Computed values

| compound | space group | case | functional | remark | result |
|---|---|---|---|---|---|
| 2H-WSe2 | P63/mmc | Al on W's site | HSE | - | distance from the Al atom to its nearest neighbour, Se (charge 0) 2.52 Å; displacement of the Al atom from the lattice site (charge 0) 0.05 Å; distance from the Al atom to its nearest neighbour, Se (charge -2) 2.49 Å; displacement of the Al atom from the lattice site (charge -2) 0.05 Å |
| cristobalite-like germanium diselenide | #122 | interstitial Al | HSE | this charge state isn't settled | distance from the Al atom to its nearest neighbour, Se (charge +3) 2.45 Å; distance from the Al atom to its nearest neighbour, Se (charge +2) 2.36 Å; distance from the Al atom to its nearest neighbour, Se (charge +1) 2.41 Å; distance from the Al atom to its nearest neighbour, Se (charge 0) 2.38 Å; distance from the Al atom to its nearest neighbour, Se (charge -1) 2.28 Å; distance from the Al atom to its nearest neighbour, Se (charge -2) 2.31 Å |